First-principles data

Within r²SCAN, K2PbO2 in P-1, no. 2 is found to have a distance to the next valence band of 0.02 eV.

RbKTl2I4 in P2/m was studied in r2SCAN+rVV10, where its distance to the next valence band equals 0.10 eV.

Within r2SCAN+rVV10, C7H16AgB11N4 in P-1, no. 2 is found to have a distance to the next valence band of 0.00 eV.

Within r2SCAN+rVV10, C10H14NO5P in P21 is found to have a distance to the next valence band of 0.00 eV.

C12H16N2O in P-1 was studied in r2SCAN+rVV10, where its distance to the next valence band equals 0.09 eV.

Ba2GeSe4 in P21/m was studied in r2SCAN+rVV10, where its distance to the next valence band equals 0.13 eV.

SrZrO3 in R-3 was studied in r²SCAN, where its distance to the next valence band equals 0.01 eV.

RbAg(SO4)2 in P-1, no. 2 was studied in r²SCAN, where its distance to the next valence band equals 0.04 eV.

BaGa2Te2Se2 in Cccm was studied in r2SCAN+rVV10, where its distance to the next valence band equals 0.21 eV.

Within r2SCAN+rVV10, K2Ag2ZrSe4 in C222, no. 21 is found to have a distance to the next valence band of 0.35 eV.

Within r²SCAN, LaCuO3 in Pbcm, no. 57 is found to have a distance to the next valence band of 0.00 eV.

Within r²SCAN, Na4SnS4 in P-421c, no. 114 is found to have a distance to the next valence band of 0.00 eV.